Simulation summary

r²SCAN+DMFT at 600 K with no U on the anions, paramagnetic, at long wavelengths run on columbite-type nickel(II) metavanadate (Pbcn, #60) finished: n(ω→0) from DMFT = 2.67
PBEsol+DMFT at 600 K with no U on the anions, paramagnetic, at long wavelengths run on manganese(IV) oxide (MnO2) (Pbcn, #60), double counting: following, bands: pbesol, kelvin: 600, wavelength: 633 finished: n(ω→0) from DMFT = 3.08 [measured: MnO2 (pyrolusite, P42/mnm): refractive index = 2.4 (at 589 nm)]
r²SCAN+DMFT at 600 K with no U on the anions, paramagnetic, at long wavelengths run on TiTaO4 (titanium tantalum oxide) (I4_1md, #109), double counting: following, bands: r2scan, kelvin: 600, wavelength: 633 finished: n(ω→0) from DMFT = 2.41
r²SCAN+DMFT at 600 K with no U on the anions, paramagnetic, at long wavelengths run on Ni5MnTi2O12 (R3), double counting: following, bands: r2scan, kelvin: 600, wavelength: 633 finished: n(ω→0) from DMFT = 2.73
r²SCAN+DMFT at 600 K with no U on the anions, paramagnetic, at long wavelengths run on ilmenite-type NiMnO3, double counting: following, bands: r2scan, kelvin: 600, wavelength: 633 finished: n(ω→0) from DMFT = 2.46
r²SCAN+DMFT at 600 K with no U on the anions, paramagnetic, at long wavelengths run on Nb3V3O8 (P21/m), double counting: following, bands: r2scan, kelvin: 600, wavelength: 633 finished: n(ω→0) from DMFT = 3.21
PBEsol+DMFT at 600 K with no U on the anions, paramagnetic, at long wavelengths run on wolframite-type iron(III) vanadate (P2/c, #13), double counting: following, bands: pbesol, kelvin: 600, wavelength: 633 finished: n(ω→0) from DMFT = 2.88
r²SCAN+DMFT at 600 K with no U on the anions, paramagnetic, at long wavelengths run on lutetium nickelate perovskite (P2_1/c, #14), double counting: following, bands: r2scan, kelvin: 600, wavelength: 633 finished: n(ω→0) from DMFT = 3.63